Calculated properties

CsP2IO8 in C2/m was studied in r2SCAN, where its 2p-projected electron count per O site in the occupied bands equals 4.9 and its centroid of the occupied O 2p PDOS (E_VBM = 0) equals -3.28 eV.